TaMoN [P4/nmm, No. 129] | MACE-MPA-0 (machine-learned potential) | heat of formation: -0.8 eV/atom
ordered Hg₀.₅Zn₀.₅Se(112̄0) slab [R3m, No. 160], 10.4 Å film | HSE | E_vac − E_CBM: 4.3 eV
GaBP₂ [P3m1, No. 156] | GGA-PBE | lattice parameter a: 3.526 Å | c-axis length: 5.960 Å | calculated density: 3.687 g cm⁻³ | average nearest-neighbor distance ⟨dNN⟩: 2.091 Å | shortest interatomic distance: 1.985 Å
hexagonal cadmium(II) telluride(101̄0) slab, 12.1 Å film | r²SCAN+D4 | E_vac − E_CBM: 3.8 eV [experiment: CdTe (zinc blende, F-43m): electron affinity 4.28 eV (300 K)]
GePBr [C2, No. 5] | rev-vdW-DF2 (remark: doubtful) | D(E) averaged from about 0.4 eV below to about 0.4 eV above EF: 0.125 states/eV per atom
GeSiN₂O [Cc, No. 9] | LDA | volume per atom: 13 Å³/atom
BeZnO₂(110) slab [I4̄2d, No. 122], 4.5 Å film | LDA | E_vac − E_CBM: 3.9 eV
MgTaN2 [P4/mmm], (110) surface, 6.5 Å film | GGA-PBEsol | surface energy σ: 1.4 J/m²